monoclinic AsIn₈P₃Pb₂ (space group Pm) by r2SCAN+rVV10 => volume per atom 25 Å^3/atom
InScN2 (space group Pmc21) by r²SCAN => hole effective mass (harmonic mean over directions) 1.616 m_0, G_Hill 47.45 GPa, Young's modulus (Voigt–Reuss–Hill average) 128.0 GPa, Poisson's ratio (Hill) 0.349, vL (polycrystal) 6.281 km/s
tetragonal CaLi₄Sr₅ (space group P4/mmm) by PET-OMat-S (machine-learned potential) => formation energy 0.0 eV/atom
Pd2NiSi4 (space group C2/m) by PBEsol (remark: doubtful: it relaxed to a cell whose proportions differ from the given one's by over 8%) => elastic stiffness c33 288.0 GPa, elastic stiffness c44 58.23 GPa, Poisson's ratio (Hill) 0.371, vL (polycrystal) 5.901 km/s, S-wave velocity of the polycrystalline material 2.671 km/s, Debye temperature ΘD from the average sound velocity 366.8 K
orthorhombic BaPdSn₂ (space group Cmcm) by PET-MAD-S 1.6 (machine-learned potential) => lowest zone-centre optic mode frequency (negative when imaginary) 51.66 cm-1
monoclinic Co₃CuS₄Se₄ (space group C2/m) by PBEsol+DMFT => largest persistent d-electron local moment in the paramagnet 0.219 μ_B, largest equal-time local magnetic moment of any d shell 1.371 μ_B, mass enhancement m*/m 1.184
rhombohedral CoCuLa₂O₆ (space group R3̄) by r²SCAN (remark: doubtful) => electronic density of states near the Fermi level (within about 0.2 eV) 0.492 states/eV per atom, DOS spin polarization near EF -50.14 %
monoclinic PdPtS₆Sn₂ (space group Cm) by r2SCAN+rVV10 => mass density 5.189 g/cc, mean nearest-neighbour distance 2.365 angstrom, a-axis length 14.82 angstrom, unit-cell edge length b 3.592 angstrom, lattice parameter c 9.301 angstrom, conventional unit cell angle β 109.0 degrees
orthorhombic CdGa₃ (space group Cmmm), +2% axial strain in the [010] direction by PBEsol+D3 => electronic density of states near the Fermi level (within about 0.2 eV) 0.356 states/eV per atom, avg. Fermi velocity vF 11.92 10⁵ m/s
cubic Co₂InMn (space group Fm3̄m) by OFR2 => formation energy 0.0 eV/atom
orthorhombic Mo₃Nb₂Ti (space group Cmmm), -0.75% biaxial strain parallel to (010) by r²SCAN => distance from molybdenum to the furthest atom in its first coordination sphere 2.800 angstrom, out-of-plane strain normal to (010) 1.085 %
monoclinic HfPt₂S₈Sn (space group P2/m), -1% biaxial strain parallel to (001) by TM => electronic density of states near the Fermi level (within about 0.4 eV) 0.216 states/eV per atom
CaAl2P2 (space group P63/mmc) by MGGAC => electron effective mass 0.38 m_0
cubic B₃CTi₄ (space group Pm3̄m) by PBEsol => B0 202 GPa
rhombohedral Cu₂Rh₇Sr₃ (space group R3̄m), at p = 5 GPa by PBEsol+DMFT => largest persistent d-electron local moment in the paramagnet 0.138 μ_B, largest equal-time local magnetic moment of any d shell 1.167 μ_B, mass enhancement m*/m 1.230
rhombohedral BrCl₂Rb (space group R3̄m) by rMGGAC (remark: doubtful) => hole effective mass (harmonic mean over directions) 2.596 m_0